First-principles data

When orthorhombic Ta2SbS10 in P2_12_12, #18 is calculated with HSE06, the hole density-of-states effective mass (HSE06) is 7.38 m0, the Nv*K* for holes (HSE06) is 2.1, the hole mass mh along the lowest-mass direction with the HSE06 hybrid functional is 2.11 m0, the largest eigenvalue of the HSE06 hole effective mass tensor is 39.68 m0, the minimum vertical separation between the two highest valence bands near the VBM (HSE06) is 0.00 eV and the assured HSE06 complexity factor for holes is 2.0. We ran HSE06 with spin-orbit coupling where it matters, at 300 K on orthorhombic ZnAlPSe in Pmm2, #25 and found that its hole density-of-states effective mass (HSE06) is 0.95 m0. When tetragonal CsSrP in P4/nmm, #129 is calculated with HSE06, the hole density-of-states effective mass (HSE06) is 2.18 m0, the Nv*K* for holes (HSE06) is 2.8, the hole mass mh along the lowest-mass direction with the HSE06 hybrid functional is 0.57 m0, the largest eigenvalue of the HSE06 hole effective mass tensor is 2.02 m0, the minimum vertical separation between the two highest valence bands near the VBM (HSE06) is 0.00 eV and the assured HSE06 complexity factor for holes is 2.8. We ran HSE06 with spin-orbit coupling where it matters, at 300 K on rhombohedral Pb2HfZrO6 in R3, #146 (carriers: holes) and found that its hole density-of-states effective mass (HSE06) is 2.24 m0. When rhombohedral Bi2In2Se5 in R3m, #160 (carriers: holes) is calculated with HSE06 with spin-orbit coupling where it matters, at 300 K, the hole density-of-states effective mass (HSE06) is 0.21 m0. We ran HSE06 with spin-orbit coupling where it matters, at 300 K on tetragonal BeZnSi2P4 in I-4, #82 and found that its hole density-of-states effective mass (HSE06) is 0.96 m0. When tetragonal Ag2GaBO4 in I-4, #82 is calculated with HSE06 with spin-orbit coupling where it matters, at 300 K, the hole density-of-states effective mass (HSE06) is 8.23 m0. When Mg3MoN4 in Pmn21 is calculated with HSE06 with spin-orbit coupling where it matters, at 300 K, the hole density-of-states effective mass (HSE06) is 3.90 m0. When monoclinic Ga3BN4 in Cm, #8 is calculated with HSE06, the hole density-of-states effective mass (HSE06) is 1.07 m0, the Nv*K* for holes (HSE06) is 1.7, the hole mass mh along the lowest-mass direction with the HSE06 hybrid functional is 0.34 m0, the largest eigenvalue of the HSE06 hole effective mass tensor is 2.14 m0, the minimum vertical separation between the two highest valence bands near the VBM (HSE06) is 0.16 eV and the assured HSE06 complexity factor for holes is 1.7. We ran HSE06 with spin-orbit coupling where it matters, at 300 K on trigonal Hg5Te4S in P3m1, #156 and found that its hole density-of-states effective mass (HSE06) is 0.35 m0. We ran HSE06 with spin-orbit coupling where it matters, at 300 K on monoclinic Ga2O3 and found that its hole density-of-states effective mass (HSE06) is 7.45 m0. We ran HSE06 with spin-orbit coupling where it matters, at 300 K on BiInSe3 in R3m and found that its hole density-of-states effective mass (HSE06) is 0.66 m0. We ran HSE06 on monoclinic InGa7N8 in Cm, #8 and found that its hole density-of-states effective mass (HSE06) is 2.03 m0, its Nv*K* for holes (HSE06) is 1.4, its hole mass mh along the lowest-mass direction with the HSE06 hybrid functional is 1.45 m0, its largest eigenvalue of the HSE06 hole effective mass tensor is 2.05 m0, its minimum vertical separation between the two highest valence bands near the VBM (HSE06) is 0.01 eV and its assured HSE06 complexity factor for holes is 1.4. When orthorhombic AgCd2GaS4 in Pmn2_1, #31 is calculated with HSE06 with spin-orbit coupling where it matters, at 300 K, the hole density-of-states effective mass (HSE06) is 1.37 m0. We ran HSE06 with spin-orbit coupling where it matters, at 300 K on rhombohedral GeP2Se6 in R3, #146 and found that its hole density-of-states effective mass (HSE06) is 3.50 m0. We ran HSE06 with spin-orbit coupling where it matters, at 300 K on chalcopyrite MgSiP2 and found that its hole density-of-states effective mass (HSE06) is 0.46 m0. We ran HSE06 on monoclinic Cd3AsI2Cl in Pm, #6 and found that its hole density-of-states effective mass (HSE06) is 0.84 m0, its HSE06 electron DOS mass is 0.18 m0, its Nv*K* for holes (HSE06) is 2.4, its hole mass mh along the lowest-mass direction with the HSE06 hybrid functional is 0.19 m0, its largest eigenvalue of the HSE06 hole effective mass tensor is 5.25 m0 and its minimum vertical separation between the two highest valence bands near the VBM (HSE06) is 0.20 eV. We ran HSE06 with spin-orbit coupling where it matters, at 300 K on monoclinic ScOF in P21/c and found that its hole density-of-states effective mass (HSE06) is 8.03 m0. We ran HSE06 with spin-orbit coupling where it matters, at 300 K on rhombohedral AgRhS2 in R3m, #160 and found that its hole density-of-states effective mass (HSE06) is 2.39 m0. We ran HSE06 with spin-orbit coupling where it matters, at 300 K on chalcopyrite AgAlTe2 (carriers: holes) and found that its hole density-of-states effective mass (HSE06) is 0.47 m0. When tetragonal AgZn2InS4 in I-42m, #121 is calculated with HSE06 with spin-orbit coupling where it matters, at 300 K, the hole density-of-states effective mass (HSE06) is 1.58 m0. We ran HSE06 with spin-orbit coupling where it matters, at 300 K on double perovskite Ba2InNbO6 (carriers: holes) and found that its hole density-of-states effective mass (HSE06) is 5.81 m0. When orthorhombic BaCaGe in Pnma, #62 is calculated with HSE06 with spin-orbit coupling where it matters, at 300 K, the hole density-of-states effective mass (HSE06) is 2.75 m0. We ran HSE06 with spin-orbit coupling where it matters, at 300 K on monoclinic AgCd2InS4 in Cm, #8 and found that its hole density-of-states effective mass (HSE06) is 1.77 m0. When β-NaFeO2-type LiGaSe2 is calculated with HSE06 with spin-orbit coupling where it matters, at 300 K, the hole density-of-states effective mass (HSE06) is 0.78 m0. We ran HSE06 with spin-orbit coupling where it matters, at 300 K on MgCd2O3 in P-3m1 (carriers: holes) and found that its hole density-of-states effective mass (HSE06) is 7.29 m0. We ran HSE06 with spin-orbit coupling where it matters, at 300 K on tetragonal BiGa2S4 in P4/nnc, #126 and found that its hole density-of-states effective mass (HSE06) is 3.79 m0.